Computed values

With PBE, we obtain for the (10-10) surface of Hf2CO (space group R-3m) (4.7 Å film) an average nearest-neighbor distance ⟨dNN⟩ of 2.129 Å, a z_max − z_min of the slab's atomic positions of 4.420 Å and a min. internuclear distance of 1.977 Å.
With PBEsol, we obtain for a chlorine-on-carbon substitution (site 2 of 4) in Zr₂CN (space group Pm, monoclinic) (25% Cl) a density of electronic states g(E) within roughly 0.4 eV on either side of the Fermi level of 0.347 states/eV per atom.